Simulation summary

Mg2NbRh4In (#123), gold at the rhodium position (Au_Rh), 1 in 16
functional: HSE06
mean density of states in a window of roughly ±0.4 eV centred on E_F: 0.309 states/eV per atom

Y4AgIn (P4/mmm)
functional: PBEsol
lowest Γ-point phonon frequency excluding acoustic modes (imaginary reported as negative): 60.66 cm-1

davemaoite (calcium metasilicate) (#221), tungsten at the calcium position (W_Ca), 1 in 8
functional: r²SCAN
remark: doubtful: the run may have ended in a false, metastable or unconverged electronic or spin state
energy of substitution: 11.64 eV

TiCrIr6 (#187), gold at the iridium position (Au_Ir) (site 2 of 2), 1 in 18
functional: HSEsol
mean density of states in a window of roughly ±0.4 eV centred on E_F: 0.406 states/eV per atom

CuAl5 (P4/mmm), Ga substituting for Al (site 1 of 3), 1 in 20
functional: HSE06
remark: doubtful: it includes the strain energy of another functional's geometry
energy of substitution: 0.09 eV

Ag5Al3 (#115), neutral silver-site vacancy (V_Ag) (site 1 of 4), 32-atom cell, Ag-rich
functional: r²SCAN
formation energy: 0.68 eV

Ge7SSe3Te3 (Cm), Bi substituting for Ge (site 2 of 7), 1 in 28
functional: HSE06
calculated widest gap in the density of states around E_F: 0.620 eV
calculated occupied-unoccupied gap: 0.000 eV

V6RhCu (#200), iron at the rhodium position (Fe_Rh), 1 in 4
functional: HSE06
mean density of states in a window of roughly ±0.4 eV centred on E_F: 0.661 states/eV per atom

Co5WSi4 (P4/mmm)
functional: MACE-MPA-0 (machine-learned potential)
volume: 10.9 Å³/atom

Ta5V2C7 (#166)
functional: PBEsol+DMFT
maximum long-time d-shell magnetic moment in the paramagnetic phase: 0.194 μB
largest instantaneous d-electron local moment: 1.776 μB

Sc3Ni4Ge2Si2 (#71), neutral antisite silicon on the germanium sublattice (Si_Ge), 33-atom cell
functional: HSE06
mean density of states in a window of roughly ±0.4 eV centred on E_F: 0.313 states/eV per atom

Sc4RuInGa2 (R-3m), neutral Ga vacancy, 32-atom cell, from the pure elements
functional: HSE06
remark: doubtful: it includes the strain energy of another functional's geometry
formation energy: 1.40 eV

InGa3Al2N6 (#157), (10-10) face, 4.8 Å film
functional: HSE06
nearest-neighbor distance averaged over all atoms: 1.852 Å
vertical distance between the film's topmost and bottommost nuclei: 3.553 Å
shortest interatomic distance d_min: 1.782 Å

Zn2PN3 (Cmc21), Hg substituting for Zn, 25% Hg
functional: HSE06
unit-cell parameter a: 9.542 Å
unit-cell edge length b: 5.595 Å
lattice constant c: 5.005 Å
mean distance between the dopant and its 4 nearest neighbours: 2.282 Å
volume change per atom: 6.233 %

CaNi2O5 (#59), (100) face, 5.4 Å film
functional: r²SCAN
magnetic moment: 0.25 μB per atom

La4HfAs5 (I4), (100) surface, 14.1 Å film
functional: optB88-vdW
mean density of states in a window of roughly ±0.2 eV centred on E_F: 0.251 states/eV per atom

barium diselenite (#15), free-standing 2D crystal, 1 layer
functional: LDA
EA: 3.15 eV

tin sesquiselenide (#167), (10-11) face, 5.8 Å film
functional: r²SCAN
remark: doubtful: it includes the strain energy of another functional's geometry
specific surface energy: 0.18 J/m²

Ge23Se (#1), close pair
functional: PET-OMAD-S (machine-learned potential)
remark: doubtful: the cells may differ in a second way, such as a distortion that only some of them made, so their differences needn't come from the stated change
E_int of the pair (< 0 for attraction): -0.190 eV

Zr2Ge (#140)
functional: AM05
remark: doubtful: it includes the strain energy of another functional's geometry
E_form: -0.81 eV per atom

Fe4Co5 (#139), (110) face, 11.9 Å film
functional: r²SCAN+rVV10
specific surface energy: 2.80 J/m²

vacancy-ordered double perovskite rubidium hafnium chloride
functional: TM
calculated E_g^dir: 4.252 eV

TaNbAs2Se2 (#15)
functional: PET-OMat-S (machine-learned potential)
incompressibility: 107 GPa

In4Se3S (#6), free-standing 2D crystal, 1 layer
functional: HSE06+D3
remark: doubtful
E_vac − E_VBM: 6.50 eV

Co3NiCu3 (R3m), (11-20) surface, 4.9 Å film
functional: PBEsol
magnetic moment: 0.85 μB per atom

RbCl3 (#2), (100) face, 5.5 Å film
functional: PBEsol
E_vac − E_VBM: 6.89 eV

PdSn (#194), (11-20) face, 8.1 Å film
functional: PBEsol
remark: doubtful
mean density of states in a window of roughly ±0.2 eV centred on E_F: 0.535 states/eV per atom

Ti4CoAg (#123), neutral silver-site vacancy (V_Ag), 24-atom cell
functional: PBEsol+DMFT
maximum long-time d-shell magnetic moment in the paramagnetic phase: 0.372 μB
largest instantaneous d-electron local moment: 1.694 μB

Sc3RhIn3Sn2 (#189), (10-10) face, 6.3 Å film
functional: r²SCAN
mean density of states in a window of roughly ±0.2 eV centred on E_F: 0.704 states/eV per atom

In3AlN2As2 (#6), neutral antisite arsenic on the aluminum sublattice (As_Al) (4-fold site), 32-atom cell, from the pure elements
functional: PBEsol
formation energy: 1.90 eV

MnPd8 (#139), (110) face, 11.6 Å film
functional: r²SCAN
calculated E_gap: 0.00 eV

Rh3Ga2S2 (R-3m)
functional: HSE06
mean density of states in a window of roughly ±0.4 eV centred on E_F: 0.293 states/eV per atom
arithmetic mean of the Voigt and Reuss shear moduli: 62.74 GPa
E_VRH: 161.2 GPa
C11: 235.4 GPa
C12: 81.78 GPa
C13: 76.67 GPa